| formula | space group | case | functional | remark | electron work function [eV] |
|---|---|---|---|---|---|
| OsAl | Pm-3m | isolated [111] nanowire with a diameter of 0.81 nm, made, wire stoichiometry Al10Os10, 20 atoms in the 1D unit cell | PBEsol on rescaled r²SCAN geometries | this method missed its lab check on elements' work functions; partly reconstructed from the ideal cut | 4.85 |